{"compound": "WBaS₄", "space_group": "I4₁/a", "method": "r²SCAN+rVV10", "gravimetric O₂ uptake in the first step [%]": 2.8}
{"compound": "Ga₃Zn₂Cu₃S₈", "space_group": "P4̄", "method": "DFT (r2SCAN)", "gravimetric O₂ uptake in the first step [%]": 4.6}